Crystal	System	Method	Remark	Result
gaseous GaMe(nPr)	name: methyl(propyl)gallium	G0W0@ωB97X-D3(BJ)//ωB97X-D3(BJ)	not checked against measurements	ionization energy of occupied level 13, counted from the highest, degenerate levels grouped 21.8 eV; ionization energy of occupied level 14, counted from the highest, degenerate levels grouped 21.8 eV; ionization energy of occupied level 15, counted from the highest, degenerate levels grouped 25.2 eV; ionization energy of occupied level 16, counted from the highest, degenerate levels grouped 25.3 eV; ionization energy of occupied level 17, counted from the highest, degenerate levels grouped 25.6 eV
gaseous Hf(NEt2)3	name: tris(diethylamido)hafnium	G0W0@ωB97X-D3(BJ)//ωB97X-D3(BJ)	not checked against measurements	ionization energy of occupied level 13, counted from the highest, degenerate levels grouped 15.1 eV; ionization energy of occupied level 14, counted from the highest, degenerate levels grouped 15.6 eV; ionization energy of occupied level 15, counted from the highest, degenerate levels grouped 15.9 eV; ionization energy of occupied level 16, counted from the highest, degenerate levels grouped 16.1 eV; ionization energy of occupied level 17, counted from the highest, degenerate levels grouped 18.4 eV; ionization energy of occupied level 18, counted from the highest, degenerate levels grouped 18.7 eV
gaseous SiCl3(O2CH)	name: trichloro(formato)silane	G0W0@ωB97X-D3(BJ)//ωB97X-D3(BJ)	-	ionization energy of occupied level 13, counted from the highest, degenerate levels grouped 18.9 eV
gaseous Rh(acac)	name: (acetylacetonato)rhodium	G0W0@ωB97X-D3(BJ)//ωB97X-D3(BJ)	not checked against measurements; a ground state's spin is unsure; spin-contaminated	ionization energy of occupied level 13, counted from the highest, degenerate levels grouped 15.0 eV; ionization energy of occupied level 14, counted from the highest, degenerate levels grouped 16.0 eV; ionization energy of occupied level 15, counted from the highest, degenerate levels grouped 16.4 eV; ionization energy of occupied level 16, counted from the highest, degenerate levels grouped 17.5 eV; ionization energy of occupied level 17, counted from the highest, degenerate levels grouped 19.2 eV; ionization energy of occupied level 18, counted from the highest, degenerate levels grouped 22.5 eV
gaseous FeCl3	name: iron trichloride	G0W0@ωB97X-D3(BJ)//ωB97X-D3(BJ)	not checked against measurements	ionization energy of occupied level 13, counted from the highest, degenerate levels grouped 16.9 eV; ionization energy of occupied level 14, counted from the highest, degenerate levels grouped 25.2 eV; ionization energy of occupied level 15, counted from the highest, degenerate levels grouped 25.7 eV